Computed values

Formula, Functional, Remark, Adsorption energy relative to the free atom (negative = bound) [eV]
a single Mo adatom on Cu(111) with Zr in a quarter of its top layer, RPBE, the same calculation in r2SCAN+rVV10 missed its lab check on metal adatoms; the added element's arrangement is assumed, -2.720